First-principles data

compound  system  theory  remark  thermodynamic transition level ε(+2/+1) relative to the valence band maximum of amorphous In$_{2}$O$_{3}$ [eV]
substitutional nitrogen (N_O) with additional hydrogen near the a-HfO$_{2}$/a-In$_{2}$O$_{3}$ heterointerface  0.6 Å into the a-In$_{2}$O$_{3}$ from interface 1  HISS  one site in one model; a metastable level in HSE06; the glass itself may hold the carrier; the passivant doesn't stay bonded at the defect; includes a wider rearrangement of the stack; its depth differs with its charge; the same calculation in HSE06 missed its lab check  2.45